| crystal | symmetry | functional | remark | CBM effective mass [mₑ] |
|---|---|---|---|---|
| C₅H₆N₂O₅ | P1̄, triclinic | r2SCAN+rVV10 | doubtful | 5.31 |